Compound	Space group	Theory	Remark	Result
Re4Ge2Si5	P-4c2	HSE	-	calculated smallest direct gap 1.22 eV
Lu$_3$O$_4$Br	Cmcm	HSE	-	calculated smallest direct gap 5.72 eV
PbCaSrSe$_3$	I4mm	HSE	-	calculated smallest direct gap 1.71 eV
Ba$_2$RuC$_{18}$H$_{18}$Cl$_6$	P$\bar{1}$	HSE	-	calculated smallest direct gap 3.31 eV; calculated SOC-corrected band gap 3.21 eV
MnCdS$_2$	P3m1	HSE	-	calculated smallest direct gap 2.73 eV
PbSn3Se4	R3m	HSE	-	calculated smallest direct gap 0.20 eV
LuOSe	C2/m	HSE	-	calculated smallest direct gap 2.22 eV
Al8C5S2	R-3m	HSE06+D3	-	calculated smallest direct gap 2.86 eV; crystallographic density D$_x$ 2.89 g/cm^3; formation energy with respect to competing phases 16 meV per atom
PbCsSb	P6$_3$mc	HSE	-	calculated smallest direct gap 0.85 eV
Y$_2$Gd$_2$O$_4$TeCl$_2$	I4/mmm	HSE	-	calculated smallest direct gap 2.42 eV
magnesium germanium arsenide	P$\bar{4}$m2	HSE	-	calculated smallest direct gap 0.26 eV
Zn$_3$Tl$_2$Te$_4$	P$\bar{3}$m1	HSE	-	calculated smallest direct gap 0.42 eV
BONH$_2$	P2$_1$/c	HSE06+D3	-	calculated smallest direct gap 6.39 eV; crystallographic density D$_x$ 1.70 g/cm^3
AlInO$_3$	Pna2$_1$	HSE	-	calculated smallest direct gap 4.14 eV; calculated SOC-corrected band gap 4.12 eV
Pr$_4$Na$_5$Ge$_4$O$_{16}$F	I$\bar{4}$	HSE	4f levels left out	calculated smallest direct gap 5.57 eV
NbKS$_2$	P6$_3$/mmc	r²SCAN	-	calculated smallest direct gap 1.30 eV